First-principles data

| compound | case | theory | remark | mean ICOHP of the intact C–C back bonds before modification, for surface C bonded to 1 H of the added atoms [eV] | ⟨ICOHP⟩ of intact C–C backbonds, after modification, surface C with 1 added H [eV] |
|---|---|---|---|---|---|
| diamond(111), with one H on each top C atom, after adsorbing 13.7 H per nm² | 0.88 nm² cell | r2SCAN+rVV10 | a rebuilt layer, which a real surface needn't reach; from a provisional projection | -10.64 | -10.91 |